First-principles data

At the PBEsol level, ordered PbCdS0.5Se1.5 in Cm (pressurized to 1.5 GPa) shows an average volume per atom of 23.9 A^3/atom.
According to PET-OMat-S (machine-learned potential), Mg3CdHfO6 in R3m has an elastic tensor component C44 of 29.49 GPa, a Poisson's ratio νH in the Hill approximation of 0.337, a polycrystalline longitudinal elastic wave velocity vl of 5.772 km/s, a polycrystalline transverse sound velocity of 2.862 km/s and a Debye temperature ΘD from the average sound velocity of 401.1 K.
At the r2SCAN level, DyPo in R-3m shows a ΔHf of -1.44 eV per atom.
At the PBEsol level, CsK2InBr4 in I4/mmm (at 1 GPa) shows an average electron effective mass of 0.44 mₑ.
At the rev-vdW-DF2 level, Li2RhGa in F-43m shows a mean density of states in a window of roughly ±0.2 eV centred on EF of 0.334 states/eV per atom and an average Fermi velocity of 7.692 10⁵ m/s.
According to HSE06, B8 magnesium telluride (uniaxial [1-100] strain of +0.5%) has a unit cell dimension c of 6.825 Å, a theoretical density of 4.834 g/cm3, an average nearest-neighbor distance of 2.963 Å, a shortest Mg nearest-neighbour distance of 2.963 Å, a first-shell Mg bond distance (max.) of 2.972 Å and an avg. transverse strain εT of -0.141 %. As measured, unstrained MgTe (phase not stated) has a density of 3.86 g/cm³.
According to CHGNet 0.3.0 (machine-learned potential), WSiO4 in I41md (ordered I41md structure) has an average volume per atom of 10.2 A^3/atom.
According to BEEF-vdW, Lu3In5 in Cmmm has a ΔHf of -0.31 eV per atom.
At the r2SCAN level, RbCrSe2 in C2/c shows a reciprocal of the direction-averaged inverse hole effective mass of 1.728 mₑ and a maximum local spin moment of 2.318 μB.
At the BEEF-vdW level, Au2AsBi in I-42d shows a mean density of states in a window of roughly ±0.2 eV centred on EF of 0.535 states/eV per atom.
According to rev-vdW-DF2, nitrogen in C2221 has an onset of the high-absorption region (α ≥ 10/μm) of 8.154 eV, a R(589 nm) of 3.114 %, an index of refraction n for 589 nm light of 1.429, an optical constant k at λ = 589 nm of 0.000, an index of refraction n for 193 nm light of 1.613 and an optical constant k at λ = 193 nm of 0.000. Experiment gives N2 (solid) a refractive index of 1.22 (at 488 nm, 60 K).
According to SevenNet-0 (machine-learned potential), Zr6N in P-31m (uniaxial [11-20] strain of -1%) has an elastic strain energy of 0.192 meV atom⁻¹ and a uniaxial stress (tension positive) of -0.288 GPa.
According to vdW-DF, Pb7S3Se3Te in R3m (+1% (0001) biaxial strain) has a theoretical band gap of 0.56 eV.
At the Stillinger-Weber (force field) level, HgZn6Se7 in R3m shows a softest optical mode frequency at q = 0 (negative if unstable) of 26.37 1/cm.
At the r2SCAN level, Rb3RhO4 in I4/mmm (uniaxial [100] strain of -1%) shows a maximum local spin moment of 0.931 μB, an elastic strain energy of 0.468 meV atom⁻¹ and a uniaxial stress (tension positive) of -0.691 GPa.
At the PBEsol level, Ir2Cu4Al in C2/m shows a mean density of states in a window of roughly ±0.2 eV centred on EF of 0.372 states/eV per atom.